First-principles data

We ran optB88-vdW on a neutral O vacancy (site 1 of 3) in Sn2O3 [C2/m] (30-atom cell, O-rich) (remark: doubtful: it includes the strain energy of another functional's geometry) and found that its defect formation energy is 3.4 eV.